Task: estimate the r2SCAN+rVV10 result for Ba3Fe3Si2NbO14 in P321 (remark: not the ground state).
Answer: theoretical largest gap near E_F 1.806 eV and theoretical occupied-unoccupied gap 1.806 eV

Task: estimate the DFT-LDA result for intermetallic AgZn4 in No. 71.
Answer: density of electronic states g(E) within roughly 0.2 eV on either side of the Fermi level 0.244 states/eV per atom

Task: estimate the optPBE-vdW result for neutral antisite vanadium on the Au sublattice in intermetallic Nb2VAu2 in No. 139 (25 atoms per supercell, pure elements as reference) (remark: doubtful: it includes the strain energy of another functional's geometry).
Answer: formation energy 1.0 eV

Task: estimate the DFT (PBEsol) result for intermetallic CoPdNi2 in No. 119.
Answer: density of electronic states g(E) within roughly 0.2 eV on either side of the Fermi level 1.240 states/eV per atom, average Fermi velocity 2.695 10⁵ m/s, near-E_F spin polarization -74.14 %, Hill shear modulus 99.48 GPa, VRH-averaged elastic modulus E 259.4 GPa and elastic stiffness coefficient c11 298.8 GPa